We ran AM05 on intermetallic VRuCo2 (P4/mmm, No. 123) and found that its formation energy from the elements is -0.15 eV per atom.
We ran PBEsol+SOC on intermetallic Fe4CoGa2 (R-3m, No. 166) and found that its computed E_g is 0.00 eV.
We ran GGA-PBEsol on intermetallic Co3Cu3Al2 (Amm2, No. 38) and found that its density of states N(E) averaged over approximately E_F ± 0.2 eV is 0.919 states/eV per atom, its spin polarization P close to the Fermi level is -50.00 % and its maximum local spin moment is 0.885 μ_B.
When FeSeO (P2_1/c, No. 14) ((100) biaxial strain, ε = +1.2%) is calculated with HSE, the V/N is 12.3 Å³ per atom.
We ran LDA on MnFeCoNi5 (Amm2) and found that its density of states N(E) averaged over approximately E_F ± 0.2 eV is 1.024 states/eV per atom, its spin polarization P close to the Fermi level is -10.86 % and its maximum local spin moment is 2.983 μ_B.
When Zr4AlSiC2 (P-6m2, No. 187) is calculated with r²SCAN, the density ρ is 5.485 g cm⁻³, the mean distance to the closest neighbouring atom is 2.464 Å, the lattice parameter a is 3.324 Å, the c is 14.04 Å and the Al-site bond length averaged over the 12 nearest neighbours is 3.182 Å.
We ran LDA on Zr2Ti2CN3 (R3m, No. 160) (+2.4% axial strain in the [0001] direction) and found that its density of states N(E) averaged over approximately E_F ± 0.2 eV is 0.349 states/eV per atom.
We ran rev-vdW-DF2 on Ta3TiC2Pb2 (P3m1, No. 156) (in the Ta3TiC2Ge2 lattice) and found that its density of states N(E) averaged over approximately E_F ± 0.2 eV is 0.368 states/eV per atom.
As measured, WSe2 (2H) has a band gap of 1.2 eV (bulk). When 1T-tungsten diselenide (P-3m1, No. 164) is calculated with rev-vdW-DF2, the computed E_g is 0.00 eV.
When intermetallic CsRbCd2Bi2 (P4mm, No. 99) is calculated with r²SCAN, the bulk modulus K is 17 GPa.
When the ruthenium platinum nickel silicide Ru2PtNiSi4 (Amm2, No. 38) is calculated with r²SCAN, the formation energy from the elements is -0.49 eV per atom.
When the cadmium tin oxide Cd4SnO5 (I4, No. 79) is calculated with SOGGA, the formation energy from the elements is -1.05 eV per atom.
We ran r2SCAN-L on intermetallic CaMgAu4 (F-43m, No. 216) and found that its density of states N(E) averaged over approximately E_F ± 0.2 eV is 0.541 states/eV per atom.
We ran HSE on GaAl4NAs4 (Imm2, No. 44) and found that its computed lowest direct bandgap is 0.663 eV.
We ran r2SCAN+D3(BJ) on 2H-niobium diselenide (P6_3/mmc, No. 194) and found that its density of states N(E) averaged over approximately E_F ± 0.2 eV is 0.927 states/eV per atom.
We ran GGA-PBEsol on intermetallic Ti2NbCo8Al (Fmmm, No. 69) and found that its V/N is 11.5 Å³ per atom.
When AgCuHgSnSe4 (C2, No. 5) is calculated with r²SCAN, the V/N is 26.4 Å³ per atom.
When Sc2CrMnCSi2 (Cm, No. 8) (Cm ordering, 100% unlike pairs) is calculated with r²SCAN (remark: doubtful), the total magnetic moment per atom is 0.04 μB per atom.
When MnAgF6 (R-3) (on the lattice of ReAgF6) is calculated with GGA-PBEsol, the total magnetic moment per atom is 0.25 μB per atom.
When the barium lanthanum ruthenium oxide Ba2LaRuO6 (R-3, No. 148) is calculated with PBEsol+SOC, the computed E_g is 0.15 eV.
We ran EAM (force field) on intermetallic FeCu2Au (R-3m, No. 166) (remark: without LO-TO splitting) and found that its highest optical phonon frequency at Γ is 246 cm-1.
We ran r²SCAN on Pt3Al (I4/mmm) and found that its V/N is 14.9 Å³ per atom.
When tristrontium aluminate (I4/mmm, No. 139) (ε_biax = +2.4% in the (100) plane, all other strains zero) is calculated with PBEsol+D3(BJ), the m_h* (harmonic average over directions) is 1.067 m_e.
We ran OFR2 on intermetallic Co4Fe3Pd (P-6m2, No. 187) and found that its V/N is 11.4 Å³ per atom.